crystal, symmetry, system, method, remark, result
KTl2TaSe4, I-42m, on the lattice of RbTl2TaSe4, GGA-PBEsol, -, mean electron mass 0.99 m_e
B2 WMo, -, -1% biaxial strain in the (001) plane, r²SCAN, -, calculated band gap 0.00 eV
Lu5Cu4Al, P4/mmm, -, GGA-PBEsol, -, lowest optical phonon at the zone centre (negative if imaginary) 41.77 cm⁻¹
MoReS4, "Pmmn, orthorhombic", -, r2SCAN+D3(BJ), -, bulk modulus 51 GPa
HgMoO4, "P2/c, monoclinic", -, r²SCAN, -, mean distance from the Hg site to its 6 nearest neighbours 2.388 Å
Fe10SnPb, C2/m, -, mBEEF, -, net moment 2.18 μB/atom
PuGa2, "P6/mmm, hexagonal", +2.25% biaxial strain in the (11-20) plane, SevenNet-l3i5 (machine-learned potential), -, "energy relative to the unstrained cell 10.28 meV/atom; mean in-plane stress, positive in tension 3.407 GPa"
2H-LiTaS2, -, -, SevenNet-0 (machine-learned potential), -, lowest optical phonon at the zone centre (negative if imaginary) 31.47 cm⁻¹
La2Ga2In2O, "I4/mmm, tetragonal", -, GGA-PBEsol, "doubtful: the average over energy may be far from the value at the Fermi level itself, and can even change the other way", density of states within about 0.2 eV of the Fermi level 0.639 states/eV per atom
In3B2As4Sb, "Cm, monoclinic", -, r²SCAN, -, volume 22.8 Å³/atom
CoB, "I41/amd, tetragonal", -, r2SCAN-L, -, density of states within about 0.2 eV of the Fermi level 0.682 states/eV per atom
C2H8N2, "P21/c, monoclinic", at 3 GPa, HSE06+D3, -, mean electron mass 0.59 m_e
YbZnSbF, P4/nmm, on the lattice of EuZnSbF, GGA-PBEsol, -, onset of strong absorption (10 per μm) 1.916 eV; reflectance at 589 nm 45.22 %; refractive index at 589 nm 4.886; extinction coefficient at 589 nm 1.014; refractive index at 193 nm 0.641; extinction coefficient at 193 nm 1.770
InAl3P4, Amm2, +2% biaxial strain in the (100) plane, MACE-MPA-0 (machine-learned potential), -, volume 22.7 Å³/atom
K2CdTiO4, "I-4, tetragonal", -, vdW-DF-C09, doubtful: the differences between the cells may be largely numerical noise or rounding, mean electron mass 0.69 m_e
Pd4Cd3, R-3, on the lattice of Pd4In3, GGA-PBEsol, -, density of states within about 0.4 eV of the Fermi level 0.380 states/eV per atom; elastic constant C11 183.5 GPa; elastic constant C12 97.34 GPa; elastic constant C13 71.84 GPa; elastic constant C33 220.6 GPa; elastic constant C44 13.42 GPa